Calculated properties

hR24-WB<sub>3</sub> [No. 166], P atom occupying a B lattice site (PB), 1 out of 24; DFT (r2SCAN); energy of substitution 2.7 eV
tetragonal Au<sub>6</sub>Pd [No. 123], Cd atom occupying an Au lattice site (CdAu) (10-fold site), 1 out of 24; r2SCAN+SOC (remark: doubtful: it includes the strain energy of another functional's geometry); energy of substitution -0.8 eV